DFT results

| Crystal | Space group | Method | Result |
|---|---|---|---|
| CaI$_{2}$·8H$_{2}$O | #2 | r2SCAN+rVV10 | mean net atomic charge of Ca from Bader analysis 1.69 e; mean net atomic charge of O from Bader analysis -1.24 e; mean net atomic charge of H from Bader analysis 0.60 e; mean net atomic charge of I from Bader analysis -0.69 e |
| MgTi2Pd3 | P4/mmm | r2SCAN | mean net atomic charge of Mg from Bader analysis 1.56 e; mean net atomic charge of Ti from Bader analysis 1.31 e; mean net atomic charge of Pd from Bader analysis -1.40 e |